Computed values

1. NaLiCdO2 (P3m1), -1.5% biaxial strain in the (11-20) plane: r²SCAN+D4 volume 12 Å³ per atom
2. PdPbF6 (R-3), (0001) in-plane biaxial strain of -2%: HSE06 hybrid DFT (remark: doubtful: it relaxed to a cell whose proportions differ from the given one's by over 8%) lowest optical phonon at the zone centre (negative if imaginary) 70.37 cm⁻¹